Calculated properties

## In$_2$GaSb$_3$ (space group No. 9)
PET-OMAD-S (machine-learned potential) results
atomic volume: 32 Å3/atom